Relaxed structures from a DFT study of these cases:
- C on O's site with added H near the interface of amorphous SiO2 on β-Ga2O3(-201)
- C on O's site near the interface of amorphous SiO2 on β-Ga2O3(-201)

They can include metastable forms and reference structures, such as a clean host or a free molecule. Learned potentials proposed many of the starting structures, and made any amorphous part.

A periodic cell (CGa60HO155Si33, charge +4, net moment 1 μB), relaxed in HSE06:
250
Lattice="10.5862 0 0 0.3246 10.5813 0 0 0 27.0751" pbc="T T T"
Ga 4.108 6.757 0.247
Ga 7.985 0.558 0.29
Ga 10.247 2.883 0.562
Ga 1.747 4.731 0.639
O 9.745 1.114 0.81
O 8.04 9.368 0.845
O 3.489 5.128 0.87
O 5.803 7.123 0.9
O 8.994 6.549 1.026
O 2.037 0.321 1.194
O 1.376 3.033 1.154
Ga 6.371 8.795 1.201
O 10.77 8.873 1.22
O 3.045 7.945 1.332
O 6.933 1.587 1.366
O 6.273 4.455 1.448
O 4.08 2.345 1.452
O 5.129 10.057 1.477
O 9.07 3.836 1.556
O 0.836 5.928 1.685
Ga 0.123 0.066 2.197
Ga 5.297 1.171 2.243
Ga 7.424 3.196 2.202
Ga 4.537 4.044 2.175
Ga 9.031 8.414 2.192
Ga 6.558 6.08 2.321
Ga 1.483 7.514 2.341
Ga 3.504 9.568 2.321
Ga 2.443 2.058 2.373
Ga 9.678 5.443 2.48
O 7.181 7.982 2.932
O 9.504 10.021 3.197
O 0.75 1.48 3.3
O 1.708 9.251 3.267
O 3.44 0.688 3.414
O 5.752 2.832 3.397
O 2.973 3.619 3.429
O 7.95 5.328 3.434
O 5.08 5.626 3.416
O 10.026 7.262 3.39
O 6.302 0.103 3.621
O 8.464 2.282 3.626
O 4.478 8.534 3.679
O 10.665 4.393 3.751
O 2.279 6.528 3.791
Ga 8.001 0.578 4.035
Ga 10.175 2.677 4.074
Ga 1.814 4.794 4.15
Ga 4.019 6.846 4.188
Ga 6.165 9.019 4.155
Ga 1.571 9.289 5.112
Ga 3.389 0.859 5.226
Ga 5.569 3.012 5.173
Ga 7.758 5.152 5.243
Ga 9.943 7.215 5.223
O 7.893 0.629 5.948
O 5.036 1.365 5.859
O 7.229 3.507 5.865
O 9.416 5.6 5.937
O 1.003 7.709 5.888
O 3.166 9.799 5.883
O 0.398 10.47 5.913
O 10.053 2.761 5.998
O 8.747 8.367 6.038
O 6.025 9.108 6.028
O 2.233 2.033 6.087
O 1.653 4.854 6.069
O 6.593 6.322 6.071
O 3.857 6.967 6.069
O 4.467 4.112 6.185
Ga 0.633 1.454 6.841
Ga 9.4 9.946 6.871
Ga 6.094 0.261 6.971
Ga 8.299 2.376 6.975
Ga 5.035 5.739 7.044
Ga 2.073 6.574 7.007
Ga 4.258 8.739 7.021
Ga 2.807 3.606 7.058
Ga 10.464 4.486 7.078
Ga 7.203 7.832 7.072
O 9.554 1.081 7.912
O 6.748 1.778 8.02
O 7.641 9.641 8.01
O 1.029 3.286 8.147
O 3.253 5.372 8.078
O 5.469 7.561 8.07
O 2.759 8.068 8.115
O 4.802 10.308 8.111
O 8.907 3.853 8.166
O 0.514 6.031 8.167
O 10.377 8.926 8.322
O 3.751 2.55 8.374
O 6.018 4.708 8.391
O 1.487 0.421 8.478
Ga 5.492 2.982 8.52
O 8.164 6.747 8.453
Ga 9.886 7.217 8.827
Ga 1.556 9.161 8.811
Ga 7.736 5.02 8.916
Ga 3.293 0.865 8.953
Ga 10.261 0.707 9.531
Ga 7.628 9.918 9.807
Ga 3.104 5.616 9.882
Ga 5.291 7.843 9.878
Ga 0.872 3.509 9.981
O 4.792 6.123 10.409
O 5.635 2.813 10.513
O 6.986 8.318 10.462
O 9.254 10.418 10.456
H 7.557 2.057 10.62
O 2.57 3.984 10.583
O 6.123 0.583 10.672
O 0.416 1.871 10.686
O 2.019 6.889 10.707
O 9.755 7.346 10.743
O 4.192 9.022 10.735
O 1.249 9.53 10.653
O 3.169 1.172 10.821
C 6.5 1.853 10.833
O 7.513 4.909 10.897
O 10.322 4.656 11.008
Ga 5.739 5.201 11.697
Ga 0.543 6.275 11.669
Ga 7.993 7.29 11.67
Ga 10.232 9.275 11.686
Ga 2.683 8.403 11.756
Ga 3.471 2.865 11.885
Ga 1.462 0.806 12.002
Ga 4.545 10.491 12.02
Ga 8.821 4.375 12.163
O 6.396 6.666 12.581
O 8.659 8.82 12.552
O 4.326 4.433 12.674
O 2.862 10.027 12.723
O 10.397 0.234 12.752
O 0.713 7.94 12.839
O 4.61 1.616 12.882
O 1.949 2.396 12.948
Ga 6.32 2.042 13.042
O 1.5 5.218 12.953
O 8.912 6.067 13.032
O 3.677 7.279 12.964
O 5.702 9.496 13.184
O 9.662 3.063 13.261
O 7.011 3.709 13.464
Ga 3.173 5.673 13.607
O 7.535 0.783 13.653
Ga 9.32 1.288 13.698
Ga 0.843 3.644 13.685
Ga 5.338 7.746 13.735
Ga 7.452 9.545 13.679
Si 8.435 6.697 14.537
Si 0.605 7.975 14.49
O 7.356 7.913 14.58
O 1.67 6.909 15.046
O 0.918 9.474 14.966
Si 7.057 4.006 15.124
O 9.79 7.395 15.068
O 7.876 5.382 15.318
O 0.683 4.293 15.364
O 4.802 7.323 15.397
O 9.427 0.663 15.57
O 5.535 4.081 15.639
O 3.142 5.17 15.572
O 7.725 2.642 15.694
Si 1.495 5.546 15.938
Si 0.638 10.515 16.162
O 1.297 1.185 16.339
O 3.264 2.869 16.45
Si 8.192 1.343 16.549
Si 4.163 4.187 16.491
Si 4.878 8.106 16.784
O 3.949 9.455 16.845
O 6.998 0.331 16.882
O 6.426 8.527 17.088
Si 2.22 2.06 17.39
O 0.967 5.942 17.366
O 0.482 9.635 17.46
O 9.038 1.725 17.824
O 4.4 4.691 17.985
O 4.303 7.231 18.021
Si 6.822 9.78 18.022
O 8.172 4.14 18.194
O 3.178 1.137 18.26
Si 3.875 10.166 18.324
O 1.34 2.98 18.366
O 9.185 6.422 18.718
O 6.504 6.113 18.767
Si 0.217 6.295 18.784
O 5.438 10.127 18.824
Si 4.895 5.996 18.873
Si 8.535 2.767 18.971
Si 1.01 9.265 18.975
O 8.063 9.501 19.002
Si 7.932 5.468 19.116
O 2.595 9.539 19.112
O 0.8 7.703 19.246
O 7.144 2.208 19.565
Si 0.712 3.492 19.796
O 0.637 5.104 19.762
O 9.799 2.895 19.944
O 10.562 10.135 19.863
Si 9.019 9.791 20.3
O 4.342 5.991 20.373
O 7.899 4.956 20.635
O 8.048 0.419 21.117
Si 6.932 1.57 21.061
O 1.556 3.067 21.065
O 5.443 0.983 21.21
O 9.151 8.528 21.29
O 3.315 10.353 21.726
Si 7.305 4.358 22.036
Si 4.417 5.637 21.982
O 7.336 2.742 22.085
Si 4.171 0.832 22.203
O 5.751 4.752 22.167
O 3.578 2.301 22.418
Si 2.388 3.366 22.422
O 3.068 4.828 22.373
O 0.927 8.816 22.515
Si 9.877 8.642 22.748
Si 2.189 9.815 22.825
O 4.549 6.927 22.947
O 8.284 4.936 23.161
O 1.206 0.603 23.343
O 9.3 9.988 23.453
O 4.737 0.357 23.634
O 9.391 7.332 23.559
O 1.413 3.147 23.723
O 3.102 9.207 24.004
Si 8.299 6.247 24.102
O 6.783 6.731 24.206
Si 0.871 1.765 24.381
Si 5.246 7.155 24.423
O 9.873 1.622 24.688
Si 4.428 9.889 24.666
Si 8.983 0.24 24.829
O 5.457 8.7 24.918
O 7.649 0.689 25.591
O 8.71 5.816 25.589
O 4.327 6.482 25.555
O 1.552 1.493 25.849
O 9.925 9.716 25.879
O 3.71 0.04 26.061
O 0.259 7.224 26.283
O 1.809 9.397 26.292
Si 2.213 0.222 26.619
Si 0.379 8.785 26.633
O 10.703 4.623 26.677
Si 9.798 6.046 26.72

A periodic cell (CGa60HO155Si33, charge +3), relaxed in HSE06:
250
Lattice="10.5862 0 0 0.3246 10.5813 0 0 0 27.0751" pbc="T T T"
Ga 7.988 0.567 0.307
Ga 4.111 6.771 0.26
Ga 10.248 2.888 0.588
Ga 1.751 4.737 0.651
O 9.753 1.114 0.814
O 3.495 5.135 0.859
O 5.812 7.134 0.898
O 8.045 9.375 0.853
O 8.994 6.552 1.036
O 1.389 3.029 1.14
O 2.045 0.321 1.197
Ga 6.377 8.805 1.23
O 10.773 8.877 1.228
O 3.045 7.955 1.337
O 6.934 1.6 1.371
O 6.279 4.46 1.45
O 4.09 2.353 1.456
O 5.133 10.068 1.484
O 9.065 3.848 1.556
O 0.835 5.937 1.686
Ga 0.129 0.069 2.213
Ga 7.427 3.204 2.226
Ga 4.543 4.054 2.184
Ga 9.034 8.42 2.207
Ga 5.302 1.18 2.264
Ga 6.564 6.084 2.322
Ga 3.511 9.576 2.338
Ga 2.451 2.066 2.377
Ga 1.487 7.519 2.356
Ga 9.68 5.445 2.498
O 7.187 7.986 2.937
O 9.509 10.026 3.207
O 0.759 1.489 3.296
O 1.71 9.262 3.273
O 3.45 0.699 3.416
O 5.762 2.841 3.41
O 2.97 3.637 3.41
O 7.951 5.327 3.439
O 5.077 5.64 3.4
O 10.029 7.265 3.398
O 6.32 0.099 3.618
O 8.486 2.277 3.626
O 10.675 4.382 3.748
O 4.493 8.532 3.67
O 2.286 6.529 3.788
Ga 8.01 0.583 4.062
Ga 10.191 2.668 4.117
Ga 1.818 4.799 4.166
Ga 4.024 6.852 4.201
Ga 6.172 9.024 4.173
Ga 1.563 9.32 5.125
Ga 3.388 0.881 5.234
Ga 5.576 3.029 5.196
Ga 9.94 7.237 5.237
Ga 7.763 5.164 5.256
O 5.046 1.372 5.846
O 7.246 3.512 5.863
O 9.428 5.61 5.93
O 1.007 7.726 5.881
O 3.177 9.808 5.863
O 0.395 10.501 5.921
O 7.895 0.647 5.967
O 2.224 2.071 6.047
O 10.055 2.757 6.024
O 8.739 8.394 6.03
O 6.024 9.114 6.029
O 4.445 4.165 6.122
O 1.65 4.874 6.07
O 6.595 6.343 6.058
O 3.856 6.984 6.07
Ga 0.659 1.469 6.905
Ga 9.397 9.966 6.894
Ga 6.088 0.281 6.992
Ga 8.301 2.384 7.008
Ga 2.824 3.622 7.046
Ga 5.041 5.745 7.044
Ga 2.071 6.593 7.017
Ga 4.257 8.749 7.025
Ga 10.472 4.496 7.086
Ga 7.201 7.852 7.083
O 9.566 1.066 7.961
O 6.745 1.8 8.034
O 7.617 9.649 8.025
O 1.042 3.298 8.139
O 3.252 5.387 8.077
O 5.461 7.548 8.066
O 2.743 8.094 8.107
O 4.82 10.309 8.092
O 8.919 3.866 8.165
O 0.514 6.048 8.168
O 3.78 2.56 8.326
O 10.368 8.934 8.294
O 1.567 0.451 8.384
O 6.035 4.705 8.361
O 8.172 6.754 8.434
Ga 5.505 2.987 8.651
Ga 9.885 7.237 8.832
Ga 1.551 9.234 8.755
Ga 3.321 0.885 8.927
Ga 7.742 5.03 8.912
Ga 10.155 0.641 9.627
Ga 7.471 9.968 9.829
Ga 3.082 5.602 9.888
Ga 5.284 7.785 9.881
Ga 0.861 3.495 9.982
H 7.381 2.029 10.397
O 4.777 6.075 10.416
O 6.964 8.29 10.454
O 1.075 9.726 10.536
O 9.094 10.425 10.519
O 5.52 2.895 10.563
O 2.556 3.977 10.582
O 5.946 0.581 10.655
O 0.367 1.877 10.669
O 2.013 6.918 10.718
O 9.749 7.359 10.739
O 4.183 8.978 10.705
O 3.142 1.162 10.784
O 7.529 4.912 10.872
C 6.459 1.887 10.961
O 10.314 4.658 11.01
Ga 5.74 5.102 11.675
Ga 0.525 6.277 11.674
Ga 7.965 7.264 11.662
Ga 10.171 9.272 11.678
Ga 2.768 8.334 11.802
Ga 1.45 0.782 11.936
Ga 3.526 2.813 11.864
Ga 4.597 10.505 11.964
Ga 8.8 4.344 12.166
O 6.388 6.593 12.568
O 8.641 8.768 12.586
O 2.859 9.994 12.639
O 10.385 0.214 12.743
O 4.316 4.399 12.689
O 0.715 7.95 12.821
O 4.59 1.579 12.928
Ga 6.361 2.002 12.905
O 1.942 2.371 12.901
O 1.489 5.215 12.951
O 8.921 6.049 13.023
O 3.698 7.23 13.005
O 5.689 9.438 13.164
O 9.657 3.038 13.252
O 7.021 3.706 13.456
Ga 0.844 3.611 13.643
Ga 3.18 5.609 13.587
O 7.52 0.753 13.744
Ga 9.294 1.263 13.675
Ga 5.376 7.689 13.749
Ga 7.427 9.535 13.684
Si 8.433 6.681 14.52
Si 0.597 7.978 14.472
O 7.329 7.878 14.576
O 1.645 6.905 15.044
O 9.775 7.411 15.049
O 0.929 9.47 14.962
Si 7.058 3.997 15.097
O 0.691 4.263 15.334
O 7.888 5.37 15.315
O 4.807 7.308 15.42
O 9.445 0.667 15.577
O 5.543 4.097 15.64
O 3.134 5.163 15.565
O 7.734 2.657 15.716
Si 1.482 5.528 15.909
Si 0.645 10.516 16.151
O 1.317 1.175 16.343
Si 8.199 1.344 16.535
O 3.279 2.868 16.462
Si 4.169 4.194 16.48
Si 4.889 8.106 16.79
O 3.964 9.459 16.849
O 7.009 0.332 16.895
O 6.437 8.526 17.1
O 0.947 5.908 17.344
Si 2.233 2.056 17.389
O 0.493 9.636 17.454
O 9.037 1.716 17.826
O 4.396 4.705 17.978
O 4.314 7.25 18.045
Si 6.832 9.785 18.024
O 8.181 4.139 18.207
O 3.184 1.137 18.273
Si 3.887 10.166 18.326
O 1.345 2.97 18.368
O 9.186 6.427 18.722
O 6.508 6.108 18.776
Si 0.219 6.285 18.761
O 5.449 10.132 18.832
Si 4.898 5.998 18.872
Si 8.539 2.758 18.966
Si 1.023 9.256 18.959
O 8.068 9.499 19.015
Si 7.938 5.467 19.121
O 2.607 9.533 19.112
O 0.816 7.69 19.218
O 7.148 2.209 19.574
Si 0.711 3.49 19.789
O 0.634 5.101 19.752
O 9.801 2.888 19.945
O 10.58 10.116 19.863
Si 9.035 9.788 20.3
O 4.35 5.981 20.376
O 7.908 4.966 20.646
O 8.081 0.426 21.119
Si 6.953 1.567 21.067
O 1.547 3.077 21.068
O 5.471 0.962 21.23
O 9.158 8.53 21.3
O 3.333 10.342 21.728
Si 7.317 4.359 22.041
Si 4.428 5.633 21.983
O 7.349 2.741 22.092
Si 4.181 0.832 22.2
O 5.762 4.747 22.176
O 3.588 2.305 22.375
Si 2.396 3.366 22.414
O 3.078 4.828 22.379
O 0.935 8.812 22.524
Si 9.883 8.643 22.757
Si 2.199 9.812 22.825
O 4.559 6.924 22.945
O 8.296 4.932 23.171
O 1.217 0.606 23.326
O 9.308 9.989 23.463
O 9.395 7.332 23.565
O 4.719 0.392 23.652
O 1.437 3.14 23.725
O 3.109 9.209 24.009
Si 8.307 6.243 24.113
O 6.788 6.718 24.21
Si 0.892 1.757 24.381
Si 5.256 7.163 24.42
O 9.895 1.616 24.692
Si 4.436 9.893 24.668
Si 8.996 0.241 24.841
O 5.487 8.715 24.874
O 7.666 0.699 25.601
O 8.717 5.818 25.6
O 4.33 6.519 25.56
O 1.586 1.476 25.837
O 9.934 9.712 25.884
O 3.727 0.012 26.079
O 0.26 7.225 26.289
O 1.814 9.391 26.295
Si 2.227 0.209 26.628
Si 0.384 8.784 26.646
O 10.707 4.626 26.686
Si 9.803 6.046 26.737

A periodic cell (CGa60HO155Si33, charge +3), relaxed in HSE06:
250
Lattice="10.5862 0 0 0.3246 10.5813 0 0 0 27.0751" pbc="T T T"
Ga 8.034 0.599 0.338
Ga 4.144 6.801 0.259
Ga 10.302 2.903 0.605
Ga 1.79 4.767 0.658
O 9.808 1.127 0.832
O 3.539 5.163 0.865
O 5.855 7.154 0.889
O 8.091 9.402 0.88
O 9.007 6.536 1.041
O 1.454 3.046 1.125
O 2.113 0.335 1.2
Ga 6.42 8.822 1.218
O 10.8 8.89 1.249
O 3.094 7.99 1.347
O 7.007 1.615 1.447
O 4.165 2.382 1.483
O 6.33 4.471 1.477
O 5.202 10.099 1.521
O 9.129 3.843 1.607
O 0.878 5.973 1.689
Ga 0.184 0.085 2.232
Ga 4.588 4.093 2.204
Ga 9.075 8.46 2.237
Ga 5.359 1.21 2.316
Ga 7.482 3.236 2.287
Ga 6.617 6.106 2.322
Ga 3.564 9.606 2.349
Ga 2.515 2.096 2.377
Ga 1.54 7.549 2.365
Ga 9.731 5.47 2.51
O 7.234 7.997 2.94
O 9.552 10.065 3.244
O 0.83 1.517 3.288
O 1.76 9.305 3.285
O 3.533 0.743 3.448
O 3.021 3.672 3.409
O 5.126 5.681 3.405
O 10.059 7.293 3.403
O 5.827 2.868 3.475
O 7.992 5.323 3.46
O 6.365 0.127 3.697
O 8.546 2.312 3.709
O 4.538 8.556 3.678
O 0.155 4.417 3.753
O 2.343 6.559 3.784
Ga 8.057 0.619 4.112
Ga 10.278 2.697 4.114
Ga 1.88 4.834 4.185
Ga 4.071 6.88 4.226
Ga 6.221 9.025 4.165
Ga 1.628 9.389 5.149
Ga 9.991 7.312 5.246
Ga 3.483 0.928 5.269
Ga 5.648 3.075 5.26
Ga 7.831 5.199 5.281
O 0.136 0.008 5.92
O 9.493 5.673 5.929
O 1.075 7.773 5.851
O 3.267 9.848 5.866
O 5.139 1.426 5.965
O 10.182 2.818 6.015
O 7.31 3.552 5.957
O 8.78 8.491 6.01
O 6.075 9.103 6.028
O 7.884 0.741 6.064
O 2.342 2.126 6.082
O 4.507 4.231 6.123
O 1.731 4.921 6.078
O 6.648 6.369 6.073
O 3.898 7.029 6.095
Ga 6.13 0.182 6.941
Ga 9.5 10.018 6.937
Ga 0.789 1.514 6.992
Ga 8.491 2.47 6.957
Ga 2.123 6.67 7.044
Ga 2.926 3.671 7.082
Ga 10.588 4.558 7.064
Ga 5.089 5.795 7.08
Ga 7.263 7.877 7.078
Ga 4.26 8.777 7.089
O 9.626 1.149 7.914
O 1.137 3.31 8.129
O 9.031 3.949 8.145
O 3.312 5.413 8.094
O 5.492 7.589 8.091
O 2.751 8.178 8.145
O 7.66 9.731 8.056
O 4.949 10.339 8.137
O 0.598 6.072 8.152
O 10.483 8.922 8.197
O 1.746 0.475 8.329
O 3.929 2.612 8.403
O 6.104 4.795 8.408
O 8.259 6.848 8.385
O 6.951 2.099 8.644
Ga 9.99 7.277 8.819
Ga 1.556 9.374 8.849
Ga 7.841 5.126 8.886
Ga 3.422 0.918 8.952
Ga 5.47 3.234 9.078
Ga 9.438 1.196 9.746
C 7.584 1.895 9.888
Ga 3.065 5.599 9.905
Ga 5.22 7.805 9.912
Ga 7.61 9.821 9.896
Ga 0.91 3.443 9.977
O 9.347 10.082 10.299
H 7.563 2.849 10.431
O 4.737 6.106 10.454
O 6.912 8.261 10.49
O 0.362 1.794 10.554
O 2.577 3.951 10.578
O 6.769 0.984 10.655
O 1.991 6.838 10.725
O 9.791 7.288 10.698
O 1.337 9.464 10.704
O 3.193 1.147 10.797
O 7.663 5.17 10.81
O 4.177 9.033 10.759
O 5.444 3.317 10.969
O 10.334 4.571 10.975
Ga 7.953 7.1 11.578
Ga 0.509 6.206 11.654
Ga 2.645 8.385 11.743
Ga 10.243 9.168 11.657
Ga 5.574 5.068 11.774
Ga 1.388 0.738 11.858
Ga 3.5 2.872 11.935
Ga 8.806 4.349 12.124
Ga 4.416 10.456 12.152
Ga 6.314 1.979 12.358
O 8.615 8.696 12.465
O 6.351 6.514 12.611
O 10.318 0.2 12.663
O 4.65 1.544 12.834
O 0.657 7.876 12.843
O 2.755 10.017 12.768
O 1.896 2.333 12.851
O 4.139 4.467 12.873
O 1.401 5.195 12.979
O 8.93 6.022 12.994
O 3.616 7.309 12.989
O 5.659 9.421 13.147
O 9.638 3.02 13.217
O 6.998 3.602 13.213
O 7.47 0.774 13.378
Ga 7.428 9.518 13.539
Ga 9.228 1.251 13.605
Ga 0.823 3.57 13.647
Ga 3.044 5.738 13.671
Ga 5.337 7.663 13.715
Si 8.36 6.632 14.466
Si 0.516 7.896 14.48
O 7.317 7.887 14.522
Si 6.956 3.883 14.892
O 0.822 9.4 14.949
O 1.601 6.837 15.044
O 7.755 5.276 15.149
O 9.715 7.293 15.07
O 0.673 4.184 15.357
O 4.783 7.244 15.382
O 9.327 0.591 15.497
O 7.646 2.562 15.545
O 5.461 3.986 15.489
O 3.081 5.152 15.644
Si 1.432 5.462 15.942
Si 0.542 10.475 16.11
O 1.199 1.153 16.286
O 3.224 2.801 16.396
Si 4.141 4.113 16.419
Si 8.098 1.303 16.453
Si 4.838 8.028 16.763
O 3.9 9.373 16.82
O 6.925 0.288 16.856
O 6.377 8.466 17.1
Si 2.153 2.016 17.32
O 0.855 5.888 17.342
O 0.417 9.62 17.434
O 8.95 1.717 17.721
O 4.452 4.588 17.922
O 4.247 7.14 17.99
Si 6.763 9.745 18
O 3.086 1.073 18.196
O 8.119 4.121 18.177
O 1.312 2.956 18.323
Si 3.815 10.112 18.278
O 9.118 6.414 18.721
Si 4.861 5.908 18.826
O 6.463 6.09 18.778
Si 10.733 6.263 18.762
O 5.373 10.102 18.794
Si 8.48 2.725 18.902
Si 0.959 9.229 18.934
O 7.999 9.487 19.005
Si 7.885 5.437 19.109
O 2.546 9.484 19.085
O 0.747 7.667 19.212
O 7.108 2.163 19.541
Si 0.656 3.455 19.744
O 0.56 5.066 19.737
O 10.521 10.093 19.84
O 9.755 2.826 19.868
O 4.301 5.892 20.331
Si 8.98 9.763 20.285
O 7.878 4.925 20.631
Si 6.919 1.536 21.043
O 1.468 3.055 21.044
O 8.05 0.403 21.116
O 5.445 0.911 21.207
O 9.112 8.517 21.3
O 3.303 10.295 21.706
Si 4.395 5.588 21.947
Si 7.288 4.325 22.027
O 7.311 2.708 22.07
Si 4.139 0.807 22.157
O 5.731 4.712 22.159
O 3.548 2.285 22.266
Si 2.353 3.339 22.367
O 3.037 4.799 22.351
O 0.897 8.788 22.52
Si 9.844 8.629 22.755
Si 2.172 9.778 22.812
O 4.537 6.882 22.909
O 8.271 4.897 23.158
O 1.2 0.579 23.309
O 9.284 9.973 23.483
O 4.643 0.427 23.639
O 9.355 7.313 23.557
O 1.438 3.107 23.707
O 3.083 9.186 24.002
Si 8.287 6.205 24.107
O 6.76 6.652 24.222
Si 0.905 1.727 24.375
Si 5.24 7.15 24.376
Si 4.424 9.875 24.631
O 9.912 1.598 24.709
O 5.509 8.716 24.749
Si 8.998 0.234 24.856
O 7.682 0.71 25.637
O 8.729 5.79 25.591
O 4.311 6.574 25.553
O 1.634 1.446 25.816
O 9.943 9.714 25.901
O 4.084 10.521 26.082
O 0.253 7.231 26.296
O 1.825 9.381 26.318
Si 2.265 0.188 26.629
O 0.144 4.634 26.704
Si 9.805 6.041 26.735
Si 0.392 8.785 26.661
